Calculations on a (11-20) slab of SrMg5P4 (P-3m1) (4.2 Å slab) with GGA-PBEsol yield a surface energy of 0.85 J/m².